Computed values

r²SCAN gives Mn1 Pd3 Pt1 in No. 63 a Mn 3d PDOS at EF (states/eV/Mn atom) of 0.20, a Pd 4d PDOS at EF (states/eV/Pd atom) of 0.90 and a Pt 5d PDOS at EF (states/eV/Pt atom) of 1.29.
r2SCAN+rVV10 gives As1 K2 P1 Zn2 in No. 187 a number of electrons in occupied 3p states per K atom of 6.0, a potassium 3p band centre (filled states only, valence band top at zero) of -14.57 eV, a number of electrons in occupied 3d states per Zn atom of 10, a zinc 3d band centre (filled states only, valence band top at zero) of -7.25 eV, a number of electrons in occupied 4s states per As atom of 1.8 and an arsenic 4s band centre (filled states only, valence band top at zero) of -10.63 eV.